PBE predicts that EuAsCl (Pnma) has an enthalpy of formation of -1.6 eV/atom. r2SCAN+D3 predicts that PBr7Cl10 (R3) has an enthalpy of formation of -0.3 eV/atom.